DFT results

2H-WSSe (P63mc), sheet, 3 layers by PBE0@PBE (remark: doubtful) => EA 4.70 eV
antifluorite potassium monoxide, (110) surface plane, 6.7 Å thin film by r2SCAN+D3(BJ)-ATM => IP 2.57 eV